{"compound": "Ga3AlP3As", "space_group": "R3m", "system": "(11-20) surface, 5.8 Å film", "method": "DFT-PBEsol", "mean distance to the nearest neighbour [Å]": 2.352, "distance between the film's outermost nuclei [Å]": 4.531, "shortest distance between two atoms [Å]": 2.320}
{"compound": "LiCuClBr", "space_group": "P3m1, No. 156", "system": "(11-20)-oriented surface, 3.9 Å film", "method": "DFT-PBEsol", "mean distance to the nearest neighbour [Å]": 2.265, "distance between the film's outermost nuclei [Å]": 2.453, "shortest distance between two atoms [Å]": 2.205}
{"compound": "In2AlPAs2", "space_group": "Cm, No. 8", "system": "(010)-oriented surface, 4.2 Å film", "method": "DFT-PBE", "mean distance to the nearest neighbour [Å]": 2.441, "distance between the film's outermost nuclei [Å]": 2.805, "shortest distance between two atoms [Å]": 2.344}
{"compound": "TiNbSi4", "space_group": "F222", "system": "(110) surface, 4.1 Å film", "method": "DFT-PBEsol", "mean distance to the nearest neighbour [Å]": 2.485, "distance between the film's outermost nuclei [Å]": 2.272, "shortest distance between two atoms [Å]": 2.450}
{"compound": "InGaN2", "space_group": "Cm, No. 8", "system": "(010)-oriented surface, 15.1 Å film", "method": "DFT-PBEsol", "mean distance to the nearest neighbour [Å]": 1.972, "distance between the film's outermost nuclei [Å]": 13.64, "shortest distance between two atoms [Å]": 1.841}
{"compound": "rock-salt TaC", "space_group": "Fm-3m", "system": "(001) surface, 8.9 Å film", "method": "DFT-r2SCAN", "mean distance to the nearest neighbour [Å]": 2.129, "distance between the film's outermost nuclei [Å]": 6.798, "shortest distance between two atoms [Å]": 2.034}
{"compound": "HfNbO4", "space_group": "Pmmn, No. 59", "system": "(100)-oriented surface, 3.6 Å film", "method": "DFT-PBE", "mean distance to the nearest neighbour [Å]": 1.982, "distance between the film's outermost nuclei [Å]": 2.068, "shortest distance between two atoms [Å]": 1.953}
{"compound": "SbPO4", "space_group": "P21/m, No. 11", "system": "free-standing 2D crystal, 2 layers", "method": "PBE+D3(BJ)", "mean distance to the nearest neighbour [Å]": 1.628, "height between the outermost atoms [Å]": 8.280, "mean spacing of the layers [Å]": 5.144}